Simulation summary

At the harmonic transition-state theory on r²SCAN+rVV10//rev-vdW-DF2 level, the reaction NiCp(NO)* → Ni(Cp)* + NO* on Ni(111) (remark: the same calculation in rev-vdW-DF2 missed its lab check on barriers) shows a log10(k1/s⁻¹), forward step, T = 200 °C of 8.1, a log10(k1/s⁻¹), forward step, T = 300 °C of 9.1, a log10(k1/s⁻¹), forward step, T = 400 °C of 9.7, a log10 of the backward rate constant in site⁻¹ s⁻¹ at 300 °C and unit coverages of 7.9 and a log10 of the reaction probability per gas-surface collision at 300 °C of 0.0.
According to harmonic transition-state theory on RPBE//rev-vdW-DF2, the dissociation of adsorbed Al(CH3CH(CH2)CH3)2F into adsorbed Al(CH3CH(CH2)CH3)F and CH3CH(CH2)CH3 on Al/Co-terminated CoAl(110) (remark: an earlier saddle may be higher; no saddle was found on the path) has a log10(k1/s⁻¹), forward step, T = 200 °C of 13.0, a log10(k1/s⁻¹), forward step, T = 300 °C of 13.1, a log10(k1/s⁻¹), forward step, T = 400 °C of 13.1, a log10 of the backward rate constant in site⁻¹ s⁻¹ at 300 °C and unit coverages of 6.3 and a log10 of the reaction probability per gas-surface collision at 300 °C of -5.1.
At the harmonic transition-state theory on RPBE//rev-vdW-DF2 level, the surface reaction CHCHCCHO* + O* ⟶ CHCHCCO* + OH* on the Cu(111) slab shows a log10 of the forward rate constant in site⁻¹ s⁻¹ at 200 °C and unit coverages of -1.1, a log10 of the forward rate constant in site⁻¹ s⁻¹ at 300 °C and unit coverages of 1.4, a log10 of the forward rate constant in site⁻¹ s⁻¹ at 400 °C and unit coverages of 3.2 and a log10 of the backward rate constant in site⁻¹ s⁻¹ at 300 °C and unit coverages of -3.2.
According to harmonic transition-state theory on optB88-vdW//rev-vdW-DF2, cyclopentadiene dehydrogenation (C5H6* → C5H5* + H*) on Co/Si-terminated CoSi2(110) (remark: the same calculation in rev-vdW-DF2 missed its lab check on barriers) has a log10(k1/s⁻¹), forward step, T = 200 °C of 4.5, a log10(k1/s⁻¹), forward step, T = 300 °C of 6.0, a log10(k1/s⁻¹), forward step, T = 400 °C of 7.0, a log10 of the backward rate constant in site⁻¹ s⁻¹ at 300 °C and unit coverages of 7.2 and a log10 of the reaction probability per gas-surface collision at 300 °C of -0.2.
At the harmonic transition-state theory on optB88-vdW//rev-vdW-DF2 level, the elementary step AlBrCl2* + * → AlCl2* + Br* on Al3Ta(110) with Al termination (remark: the same calculation in rev-vdW-DF2 missed its lab check on barriers) shows a log10(k1/s⁻¹), forward step, T = 200 °C of 8.0, a log10(k1/s⁻¹), forward step, T = 300 °C of 8.9, a log10(k1/s⁻¹), forward step, T = 400 °C of 9.5, a log10 of the backward rate constant in site⁻¹ s⁻¹ at 300 °C and unit coverages of 11.7 and a log10 of the reaction probability per gas-surface collision at 300 °C of 0.0.
According to harmonic transition-state theory on optB88-vdW//rev-vdW-DF2, the reaction CH3CH2CH2CH3* → CH3CH2CH2CH2* + H* on Co(0001) (remark: the same calculation in rev-vdW-DF2 missed its lab check on barriers) has a log10(k1/s⁻¹), forward step, T = 200 °C of 3.1, a log10(k1/s⁻¹), forward step, T = 300 °C of 4.7, a log10(k1/s⁻¹), forward step, T = 400 °C of 5.8, a log10 of the backward rate constant in site⁻¹ s⁻¹ at 300 °C and unit coverages of 6.5 and a log10 of the reaction probability per gas-surface collision at 300 °C of -6.2.
According to harmonic transition-state theory on r²SCAN+rVV10//rev-vdW-DF2, Br loss from SiH3Br* to give SiH3* and Br* on the Si-terminated (10-11) facet of hexagonal-phase MoSi2 (remark: the same calculation in rev-vdW-DF2 missed its lab check on barriers; the saddle is mainly another motion than the bond's breaking; further bonds break past the saddle) has a log10(k1/s⁻¹), forward step, T = 200 °C of 9.7, a log10(k1/s⁻¹), forward step, T = 300 °C of 10.1, a log10(k1/s⁻¹), forward step, T = 400 °C of 10.3 and a log10 of the reaction probability per gas-surface collision at 300 °C of -2.1.
According to harmonic transition-state theory on r²SCAN+rVV10//rev-vdW-DF2, SiCl2F_ads → SiClF_ads + Cl_ads on silicon-terminated TiSi2(111) with the C54 structure (remark: the same calculation in rev-vdW-DF2 missed its lab check on barriers; the saddle has no imaginary mode on a rigid slab) has a log10(k1/s⁻¹), forward step, T = 200 °C of 10.4, a log10(k1/s⁻¹), forward step, T = 300 °C of 10.8, a log10(k1/s⁻¹), forward step, T = 400 °C of 11.1 and a log10 of the backward rate constant in site⁻¹ s⁻¹ at 300 °C and unit coverages of 11.7.
According to harmonic transition-state theory on r²SCAN+rVV10//rev-vdW-DF2, H transfer from CH3CH2OH* to Me-amd* to form HMe-amd* and CH3CH2O* on Ru(0001) (HMe-amd: N,N'-dimethylacetamidine, Me-amd: N,N'-dimethylacetamidinate) (remark: the same calculation in rev-vdW-DF2 missed its lab check on barriers) has a log10 of the forward rate constant in site⁻¹ s⁻¹ at 200 °C and unit coverages of 10.0, a log10 of the forward rate constant in site⁻¹ s⁻¹ at 300 °C and unit coverages of 10.3, a log10 of the forward rate constant in site⁻¹ s⁻¹ at 400 °C and unit coverages of 10.5 and a log10 of the backward rate constant in site⁻¹ s⁻¹ at 300 °C and unit coverages of 8.5.
At the harmonic transition-state theory on optB88-vdW//rev-vdW-DF2 level, the dissociation of Al(N(CH3)2)2Cl* into Al(N(CH3)2)2* and Cl* on Al-terminated θ-CuAl2(001) (remark: the same calculation in rev-vdW-DF2 missed its lab check on barriers) shows a log10(k1/s⁻¹), forward step, T = 200 °C of 5.5, a log10(k1/s⁻¹), forward step, T = 300 °C of 7.0, a log10(k1/s⁻¹), forward step, T = 400 °C of 8.1, a log10 of the backward rate constant in site⁻¹ s⁻¹ at 300 °C and unit coverages of 9.6 and a log10 of the reaction probability per gas-surface collision at 300 °C of 0.0.
According to harmonic transition-state theory on optB88-vdW//rev-vdW-DF2, the reaction TiCl4* + H* → TiCl3* + HCl* on N/Ti-terminated TiN(100) (remark: the same calculation in rev-vdW-DF2 missed its lab check on barriers; the saddle is only one stage's, and another may be higher; freeing the products takes more than this barrier; DFT didn't follow the whole path; a reactant or product has no intact minimum) has a log10 of the forward rate constant in site⁻¹ s⁻¹ at 200 °C and unit coverages of -9.0, a log10 of the forward rate constant in site⁻¹ s⁻¹ at 300 °C and unit coverages of -5.0 and a log10 of the forward rate constant in site⁻¹ s⁻¹ at 400 °C and unit coverages of -2.1.
At the harmonic transition-state theory on RPBE//rev-vdW-DF2 level, bond scission in SiClCH3* to give CH3* and SiCl* on ZrSi2(021) with Si termination (axis convention c < a < b) shows a log10(k1/s⁻¹), forward step, T = 200 °C of -2.4, a log10(k1/s⁻¹), forward step, T = 300 °C of 0.2, a log10(k1/s⁻¹), forward step, T = 400 °C of 2.0 and a log10 of the backward rate constant in site⁻¹ s⁻¹ at 300 °C and unit coverages of -4.1.
At the harmonic transition-state theory on r²SCAN+rVV10//rev-vdW-DF2 level, the reaction Ti(CH3CH(CH3)O)2* → Ti(CH3CH(CH3)O)* + CH3CH(CH3)O* on Al-terminated γ-TiAl(110) (remark: the same calculation in rev-vdW-DF2 missed its lab check on barriers; the energy of spin polarization is rev-vdW-DF2's; the slab's lower magnetic state isn't used) shows a log10(k1/s⁻¹), forward step, T = 200 °C of -2.1, a log10(k1/s⁻¹), forward step, T = 300 °C of 0.6, a log10(k1/s⁻¹), forward step, T = 400 °C of 2.5 and a log10 of the backward rate constant in site⁻¹ s⁻¹ at 300 °C and unit coverages of 8.4.
At the harmonic transition-state theory on r²SCAN+rVV10//rev-vdW-DF2 level, the reaction Ta((CH3)3CN)(NH)* → Ta((CH3)3CN)N* + H* on N-terminated ε-TaN(10-11) (remark: the same calculation in rev-vdW-DF2 missed its lab check on barriers) shows a log10(k1/s⁻¹), forward step, T = 200 °C of 3.8, a log10(k1/s⁻¹), forward step, T = 300 °C of 5.3, a log10(k1/s⁻¹), forward step, T = 400 °C of 6.4 and a log10 of the backward rate constant in site⁻¹ s⁻¹ at 300 °C and unit coverages of -1.2.
According to harmonic transition-state theory on RPBE//rev-vdW-DF2, the reaction CH3CH(CH3)NCCH2* → CH3C(CH3)NCCH2* + H* on Si-terminated NiSi2(111) has a log10(k1/s⁻¹), forward step, T = 200 °C of 3.7, a log10(k1/s⁻¹), forward step, T = 300 °C of 5.3, a log10(k1/s⁻¹), forward step, T = 400 °C of 6.4, a log10 of the backward rate constant in site⁻¹ s⁻¹ at 300 °C and unit coverages of 7.7 and a log10 of the reaction probability per gas-surface collision at 300 °C of -6.5.
According to harmonic transition-state theory on r²SCAN+rVV10//rev-vdW-DF2, the reaction CH2CCH* + O* → CHCCH* + OH* on Mo(321) (remark: the same calculation in rev-vdW-DF2 missed its lab check on barriers) has a log10 of the forward rate constant in site⁻¹ s⁻¹ at 200 °C and unit coverages of -3.3, a log10 of the forward rate constant in site⁻¹ s⁻¹ at 300 °C and unit coverages of -0.4, a log10 of the forward rate constant in site⁻¹ s⁻¹ at 400 °C and unit coverages of 1.6 and a log10 of the backward rate constant in site⁻¹ s⁻¹ at 300 °C and unit coverages of 2.0.
According to harmonic transition-state theory on RPBE//rev-vdW-DF2, the decomposition of surface-bound CHCO to surface-bound CHC and oxygen adatom on Rh(211) has a log10(k1/s⁻¹), forward step, T = 200 °C of -2.9, a log10(k1/s⁻¹), forward step, T = 300 °C of -0.1, a log10(k1/s⁻¹), forward step, T = 400 °C of 1.8 and a log10 of the backward rate constant in site⁻¹ s⁻¹ at 300 °C and unit coverages of -3.9.
At the harmonic transition-state theory on r²SCAN+rVV10//rev-vdW-DF2 level, the reaction Pt(CH3)(Cp)* → Pt(Cp)* + CH3* on Si-terminated PtSi(011) (axes b < a < c) (remark: the same calculation in rev-vdW-DF2 missed its lab check on barriers; the surface itself rearranges; the saddle is mainly another motion than the bond's breaking) shows a log10(k1/s⁻¹), forward step, T = 200 °C of 9.0, a log10(k1/s⁻¹), forward step, T = 300 °C of 9.7 and a log10(k1/s⁻¹), forward step, T = 400 °C of 10.2.
At the harmonic transition-state theory on rev-vdW-DF2 level, the loss of PF3* from Ir(PF3)* to leave Ir* on the Si-terminated (011) facet of IrSi (axes chosen so that b < a < c) (remark: this method missed its lab check on barriers) shows a log10(k1/s⁻¹), forward step, T = 200 °C of -6.7, a log10(k1/s⁻¹), forward step, T = 300 °C of -3.4, a log10(k1/s⁻¹), forward step, T = 400 °C of -1.0 and a log10 of the backward rate constant in site⁻¹ s⁻¹ at 300 °C and unit coverages of 4.6.
At the harmonic transition-state theory on r²SCAN+rVV10//rev-vdW-DF2 level, the reaction Sc(C2H5)I2* + H* → ScI2* + C2H6* on the Al/Sc-terminated Al3Sc(111) surface (remark: the same calculation in rev-vdW-DF2 missed its lab check on barriers; the saddle is only one stage's, and another may be higher; DFT didn't follow the whole path) shows a log10 of the forward rate constant in site⁻¹ s⁻¹ at 200 °C and unit coverages of 4.9, a log10 of the forward rate constant in site⁻¹ s⁻¹ at 300 °C and unit coverages of 6.4, a log10 of the forward rate constant in site⁻¹ s⁻¹ at 400 °C and unit coverages of 7.5 and a log10 of the backward rate constant in site⁻¹ s⁻¹ at 300 °C and unit coverages of 7.5.
According to harmonic transition-state theory on optB88-vdW//rev-vdW-DF2, RhH(PF3)4(ad) + H(ad) → Rh(PF3)4(ad) + H2(ad) on RhSi(011) (MnP prototype, Si termination, b < a < c) (remark: the same calculation in rev-vdW-DF2 missed its lab check on barriers) has a log10 of the forward rate constant in site⁻¹ s⁻¹ at 200 °C and unit coverages of 6.5, a log10 of the forward rate constant in site⁻¹ s⁻¹ at 300 °C and unit coverages of 7.4, a log10 of the forward rate constant in site⁻¹ s⁻¹ at 400 °C and unit coverages of 8.1 and a log10 of the backward rate constant in site⁻¹ s⁻¹ at 300 °C and unit coverages of 3.2.
According to harmonic transition-state theory on optB88-vdW//rev-vdW-DF2, the reaction CHOH* → CH* + OH* on Co/Si-terminated CoSi(100) (remark: the same calculation in rev-vdW-DF2 missed its lab check on barriers) has a log10(k1/s⁻¹), forward step, T = 200 °C of 5.5, a log10(k1/s⁻¹), forward step, T = 300 °C of 6.8, a log10(k1/s⁻¹), forward step, T = 400 °C of 7.7 and a log10 of the backward rate constant in site⁻¹ s⁻¹ at 300 °C and unit coverages of -2.7.
At the harmonic transition-state theory on optB88-vdW//rev-vdW-DF2 level, the reaction cyclo[CCCHCHCH]* → CHCHCHCC* on Al-terminated RuAl(100) (remark: the same calculation in rev-vdW-DF2 missed its lab check on barriers) shows a log10(k1/s⁻¹), forward step, T = 200 °C of -4.8, a log10(k1/s⁻¹), forward step, T = 300 °C of -1.6, a log10(k1/s⁻¹), forward step, T = 400 °C of 0.7 and a common logarithm of the rate constant of the back reaction in s⁻¹ at 300 °C of 8.9.
According to harmonic transition-state theory on r²SCAN+rVV10//rev-vdW-DF2, the reaction CH2CHCH2NC* → CH2CHCHNC* + H* on Ni-terminated δ-Ni2Si(100) (axes b < a < c) (remark: the same calculation in rev-vdW-DF2 missed its lab check on barriers) has a log10(k1/s⁻¹), forward step, T = 200 °C of 4.8, a log10(k1/s⁻¹), forward step, T = 300 °C of 6.2, a log10(k1/s⁻¹), forward step, T = 400 °C of 7.2 and a log10 of the backward rate constant in site⁻¹ s⁻¹ at 300 °C and unit coverages of 7.9.
At the harmonic transition-state theory on optB88-vdW//rev-vdW-DF2 level, CH3C(CH3)NC(CH3)N* → CH3C(CH2)NC(CH3)N* + H* on Al/Ni-terminated NiAl(110) (remark: the same calculation in rev-vdW-DF2 missed its lab check on barriers) shows a log10(k1/s⁻¹), forward step, T = 200 °C of 7.1, a log10(k1/s⁻¹), forward step, T = 300 °C of 8.1, a log10(k1/s⁻¹), forward step, T = 400 °C of 8.8 and a log10 of the backward rate constant in site⁻¹ s⁻¹ at 300 °C and unit coverages of 6.7.
According to harmonic transition-state theory on rev-vdW-DF2, the reaction AlCpCl2* → AlCl2* + (Cp)* on Al/Rh-terminated RhAl(110) (remark: this method missed its lab check on barriers) has a log10(k1/s⁻¹), forward step, T = 200 °C of 9.9, a log10(k1/s⁻¹), forward step, T = 300 °C of 10.5, a log10(k1/s⁻¹), forward step, T = 400 °C of 10.9, a log10 of the backward rate constant in site⁻¹ s⁻¹ at 300 °C and unit coverages of 9.7 and a log10 of the reaction probability per gas-surface collision at 300 °C of 0.0.
According to harmonic transition-state theory on optB88-vdW//rev-vdW-DF2, the surface reaction CH2CH(CH2)O* + O* ⟶ CH2CH(CH)O* + OH* on the Ir(211) slab (remark: the same calculation in rev-vdW-DF2 missed its lab check on barriers) has a log10 of the forward rate constant in site⁻¹ s⁻¹ at 200 °C and unit coverages of -3.6, a log10 of the forward rate constant in site⁻¹ s⁻¹ at 300 °C and unit coverages of -0.7, a log10 of the forward rate constant in site⁻¹ s⁻¹ at 400 °C and unit coverages of 1.3 and a log10 of the backward rate constant in site⁻¹ s⁻¹ at 300 °C and unit coverages of -0.3.
According to harmonic transition-state theory on RPBE//rev-vdW-DF2, CHCHCHC* → CCHCHC* + H* on Al/Ir-terminated IrAl(110) has a log10(k1/s⁻¹), forward step, T = 200 °C of 9.4, a log10(k1/s⁻¹), forward step, T = 300 °C of 10.0, a log10(k1/s⁻¹), forward step, T = 400 °C of 10.4 and a log10 of the backward rate constant in site⁻¹ s⁻¹ at 300 °C and unit coverages of 7.0.
According to harmonic transition-state theory on rev-vdW-DF2, splitting of chemisorbed SiIN(CH3)2 into adsorbed SiN(CH3)2 and an iodine adatom on Si-terminated WSi2(112) with the tetragonal structure (remark: this method missed its lab check on barriers) has a log10(k1/s⁻¹), forward step, T = 200 °C of 11.4, a log10(k1/s⁻¹), forward step, T = 300 °C of 11.6, a log10(k1/s⁻¹), forward step, T = 400 °C of 11.7 and a log10 of the backward rate constant in site⁻¹ s⁻¹ at 300 °C and unit coverages of 9.5.
According to harmonic transition-state theory on r²SCAN+rVV10//rev-vdW-DF2, Mo(NH2)F4* dissociation to MoF4* + NH2* on β-Mo2N(001) (Mo/N termination) (remark: the same calculation in rev-vdW-DF2 missed its lab check on barriers; may include the slab's own magnetism; the program warned about an electronic state) has a log10(k1/s⁻¹), forward step, T = 200 °C of 2.1, a log10(k1/s⁻¹), forward step, T = 300 °C of 4.1, a log10(k1/s⁻¹), forward step, T = 400 °C of 5.4 and a log10 of the backward rate constant in site⁻¹ s⁻¹ at 300 °C and unit coverages of 5.0.